gaseous Se(NH2)(OtBu) (name: amido(tert-butoxo)selenium) was studied in binary-encounter-Bethe (BEB) theory on G0W0 levels//ωB97X-D3(BJ) (remark: not checked against measurements), where its total electron ionization cross section at 70 eV equals 20.4 Å², its total electron ionization cross section at 100 eV equals 19.8 Å², its total electron ionization cross section at 200 eV equals 15.7 Å², its total electron ionization cross section at 500 eV equals 9.17 Å² and its total electron ionization cross section at 1000 eV equals 5.55 Å². the reaction H2* + Cl* → HCl* + H* on Sc/Si-terminated ScSi(010) (axes c < a < b) was studied in harmonic transition-state theory on r2SCAN+rVV10//rev-vdW-DF2 (remark: the same calculation in rev-vdW-DF2 missed its lab check on barriers; freeing the products takes more than this barrier; probably too high; no saddle, and the path may rise further; a reactant or product has no intact minimum), where its log10 k$_{fwd}$ (s⁻¹ per site, unit coverages) at 200 °C equals -7.6, its log10 k$_{fwd}$ (s⁻¹ per site, unit coverages) at 300 °C equals -3.9 and its log10 k$_{fwd}$ (s⁻¹ per site, unit coverages) at 400 °C equals -1.3. layered hexagonal GaN co-doped with 4.17 cat% Be and 4.17 cat% Hf, held flat (stress-free, Ga$_{44}$Be$_{2}$Hf$_{2}$N$_{48}$ SQS supercell, one configuration) was studied in HSE06 on r2SCAN+rVV10 geometries (remark: not checked against measurements), where its relative energy (wurtzite phase = 0) equals 430.2 meV per formula unit. the Langmuir–Hinshelwood step MoO$_{2}$Br$_{2}$* + Si* → MoO$_{2}$Br* + SiBr* on Si-precovered (17.7 Si per nm²), Si-terminated Mo$_{3}$Si(110) (1.35 nm² surface supercell) was studied in harmonic transition-state theory on optB88-vdW//rev-vdW-DF2 (remark: the same calculation in rev-vdW-DF2 missed its lab check on clean surfaces' barriers; the surface itself rearranges; the layer rearranges into a higher form than its reference, and a lower one may exist; the search may have missed a lower arrangement of the layer; a lower path, on which other bonds change too, may exist), where its log10 of the reverse rate coefficient in s⁻¹ per surface site at 300 °C, for unit coverages of the reacting species equals 5.3. The hydrogen-lanthanum pair (H$_{i}$–La$_{Hf}$) in zircon-type hafnium(IV) silicate (charge state -1, total spin 1/2, approximate point group C1) was studied in HSE06 (remark: this charge is never the stable one), where its total net spin on hydrogen atoms equals 0.60 electrons, its total net spin on hafnium atoms equals 0.02 electrons, its total net spin on lanthanum atoms equals 0.00 electrons, its total net spin on oxygen atoms equals 0.38 electrons and its total net spin on silicon atoms equals 0.00 electrons. Within r2SCAN+rVV10, a C atom (in C2H6N; bonded to 3 H and N; one of 2 alike) of the adsorbed product of the step Ta(NMe2)5 → Ta(NMe2)4* + NMe2* on bare W(110) (coverage 0.88 per nm²) (remark: the product may have lower forms) is found to have a minimum bond distance r$_{min}$(C–H) of 1.09 Å, a maximum C–H bond length of 1.10 Å, a r(C-N) of 1.46 Å and a vertical position with respect to the top non-H surface atom prior to adsorption of 2.8 Å. Within LDA, a coherent periodic TiO$_{2}$/HfO$_{2}$ multilayer in the anatase structure with (100)-oriented layers (2 and 1 cation planes in turn, stress-free, space group C2/m, the ideal anatase cell's axes, single domain at 0 K and fixed strain) (remark: the same calculation in r2SCAN+rVV10 missed its lab check; functionals give different space groups) is found to have a dielectric constant κ normal to the layers, averaged over the field range ±1 MV/cm of 40.9, a change in cross-plane polarization from 0 to 1 MV/cm of 3.53 μC/cm2 and a stored energy density at an out-of-plane field of 1 MV/cm of 1.75 J/cm³. H$_{2}$F$_{3}$⁻ attack on cluster-modeled low-k organosilicate (Si(CH$_{3}$)(OH)$_{2}$-OSi(OH)$_{3}$) in water with Si-O bond rupture (3 additional explicit water molecules, 1 M etchant, associative mechanism) was studied in LC-ωPBE-D3(BJ)/SMD//B3LYP-D4 (remark: this method missed its lab check), where its relative Gibbs energy of the pre-reactive complex (25 °C, separated reactants as zero) equals 4.9 kJ/mol, its ΔG$_{TS1}$ vs. isolated reactants (Si–F bond making plus 2 H transfers, T = 25 °C) equals 67.1 kJ/mol, its Gibbs free energy at 25 °C of adduct intermediate Int1 referenced to the infinitely separated reactants equals 54.7 kJ/mol, its G(INT2, adduct) − G(separated reactants) at 25 °C equals 51.1 kJ/mol, its free energy of the third transition state (Si-O bond breaking) with respect to the isolated reactants at 25 °C equals 56.9 kJ/mol and its product-complex free energy at 25 °C, referenced to the free reactants equals 1.6 kJ/mol. Within r2SCAN ΔSCF, the O atom (of those within 4 Å) whose 1s level changes most at an O vacancy (charge +2) in In-Ga-Zn oxide (amorphous, 3:2:1 metal atomic ratio) (remark: not checked against measurements; a learned potential made the glass; without the cell's charged background, about 0.2 eV higher per unit of positive charge; some sites aren't minima in HSE06; some sites include a lasting rearrangement of the glass) is found to have a site-averaged O 1s CLS (36 sites, site BE minus mean O BE in the defect-free film) of 0.38 eV, an O 1s BE shift vs. the defect-free film's O mean (lowest of 36 sites) of -0.66 eV, an O 1s BE shift vs. the defect-free film's O mean (highest of 36 sites) of 1.46 eV, an O 1s core-level binding energy shift relative to the O average in the defect-free film, averaged over the 4 sites bonded to 2 In and 1 Ga of 0.18 eV, an O 1s ⟨ΔE$_{b}$⟩ over the 5 sites with bonds to 2 In, 1 Ga and 1 Zn (zero at the mean O binding energy of the film without defects) of 0.62 eV and an O 1s ⟨ΔE$_{b}$⟩ over the 3 sites with bonds to 3 In (zero at the mean O binding energy of the film without defects) of 0.13 eV. Within r2SCAN, a Ga atom (bonded to 4 O at 1.83 to 1.85 Å) in amorphous Ga-Zn oxide (Ga:Zn = 1:1) (defect-free, quenched sample 8) (remark: such values missed their lab check; a learned potential made the glass) is found to have a C_Q(⁷¹Ga) of -8.2 MHz and an electric-field-gradient (EFG) asymmetry η of 0.61. one N atom on free-standing monolayer 1H-WS2 with one S vacancy in the upper face (where it lands from below) was studied in HSE06-D3(BJ) on r2SCAN+rVV10 geometries, where its net spin magnetisation equals 1 μ_B and its computed Γ-point energy gap E$_{g}$ in a supercell with 80 sheet atoms equals 1.51 eV. a Zr adatom on bare MgO(100) was studied in transition-state theory on HSE06//r2SCAN+rVV10 with r2SCAN+rVV10's prefactor (remark: the same calculation in r2SCAN+rVV10 missed its lab check on barriers; functionals disagree on its spin), where its jump rate per path along the easiest diffusion direction at 25 °C equals 14 s⁻¹, its jump rate per path along the easiest diffusion direction at 100 °C equals 2500 s⁻¹, its jump rate per path along the easiest diffusion direction at 250 °C equals 900000 s⁻¹ and its jump rate per path along the easiest diffusion direction at 400 °C equals 2.4e+07 s⁻¹.